First-principles data

r²SCAN run on PuCrPbO6 [P-31c] finished: volume per atom = 14 Å^3/atom
r²SCAN run on TaRuPdPt [Pmmm] finished: interband ε2 at 3 eV = 27, interband ε2 at 5 eV = 11
r2SCAN+rVV10 run on TcMgCl6 [C2/m] finished: calculated bandgap energy = 1.4 eV
r2SCAN+U run on CrLaBa2O6 [C2/m] finished: principal component of the electric field gradient at the barium site = -3.38 ×10²¹ V/m², asymmetry parameter η of the Ba EFG tensor = 0.97, magnitude of the Ba quadrupole coupling constant = 19.3 MHz, Ba NQR frequency ν_NQR (highest line) = 11.1 MHz, principal component of the electric field gradient at the lanthanum site = 4.40 ×10²¹ V/m², asymmetry parameter η of the La EFG tensor = 0.58
r2SCAN+U+rVV10 run on CdCl2-type NiI2 [R-3m] finished: 3d-projected electron count per Ni site in the occupied bands = 8.4, band center ε_3d − E_VBM of occupied Ni states = -3.77 eV, 5p-projected electron count per I site in the occupied bands = 5.4, band center ε_5p − E_VBM of occupied I states = -2.17 eV
r²SCAN run on PdSrO3 [Pnma] finished: heat of formation = -1.6 eV atom⁻¹
r²SCAN run on Na2BaNp2O7 [I4/mmm] finished: distance between the nearest neptunium and oxygen atoms = 1.98 Å, distance between the nearest sodium and oxygen atoms = 2.31 Å, distance between the nearest barium and oxygen atoms = 2.94 Å
r²SCAN run on TiNiP2 [P4/nmm] finished: interband ε2 at 3 eV = 15, interband ε2 at 5 eV = 9.7